Simulation summary

Q: What does transition-state theory on HSE06-D3(BJ)//r2SCAN+rVV10 give for the etch step (*Si)GeCl3 + Cl(g) → *Si• + GeCl4(g) (Cl• breaking the last Ge-Si back bond, from the Ge side; once the site has reacted with 2 Cl2; Ge in place of the reacting Si atom) on Si(100) 2×1 with both atoms of every dimer bearing one Cl (1.18 nm² cell) (remark: this method missed its lab check on barriers; a lower path may exist; includes the strain of a crowded layer; semilocal DFT tends to lower or remove radicals' barriers)?
A: The log10 of the rate constant of crossing the barrier in s⁻¹ (from the adsorbed state, 25 °C) is 2.7, the log10 of the rate constant of crossing the barrier in s⁻¹ (from the adsorbed state, 250 °C) is 6.8 and the log10 of the rate constant of crossing the barrier in s⁻¹ (from the adsorbed state, 600 °C) is 9.0.